Calculated properties

r2SCAN+rVV10 predicts that the SnS-type SnTe monolayer (at +2% strain along the armchair axis with the other axis held, relaxed from a polar start) (remark: not checked against measurements) has a shortest Sn–Te bond length for 5-coordinate Sn of 2.90 angstrom and a distance from 5-coordinate Sn to its farthest Te neighbor of 3.47 angstrom.